Simulation summary

## Cu2InAlS4 (space group I-42m), (102) surface, ending in S over Cu2InAlS2
r2SCAN results
calculated surface bandgap E_g: 0.89 eV